DFT results

Calculations on atomic hydrogen adsorbed on rhodium (111) with CO preadsorbed at 4.0 per nm² (surface cell area 1.01 nm²) with rev-vdW-DF2 yield a shortest adsorbate-to-substrate H–Rh bond distance of 1.84 Å.